Simulation summary

With EDIP (force field), we obtain for 6H-SiC in P63mc an energy relative to the zinc blende structure of 0.00 meV/atom.
With DFT-PBE, we obtain for BP in P6̄m2 (remark: doubtful: it includes the strain energy of another functional's geometry) an energy relative to the zinc blende structure of 1351 meV/atom.
With DFT-PBEsol, we obtain for wurtzite ZnSe in P63mc an energy relative to the zinc blende structure of 4.08 meV/atom.
With r²SCAN+rVV10, we obtain for BN in Fmm2 (remark: doubtful: it includes the strain energy of another functional's geometry) an energy relative to the zinc blende structure of -22.02 meV/atom.
With MS2, we obtain for 2H-ZnS (initial structure: wurtzite) an energy relative to the zinc blende structure of 2.45 meV/atom.
Calculations on hexagonal CdTe with PET-OMat-S (machine-learned potential) yield an energy relative to the zinc blende structure of 1.64 meV/atom.
With DFT-PBE, we obtain for wurtzite CdS an energy relative to the zinc blende structure of -1.20 meV/atom.
Calculations on rock-salt HgS with DFT-PBE (remark: doubtful: it includes the strain energy of another functional's geometry) yield an energy relative to the zinc blende structure of 181.1 meV/atom.
With bond-order (force field), we obtain for wurtzite ZnTe in P63mc an energy relative to the zinc blende structure of 0.27 meV/atom.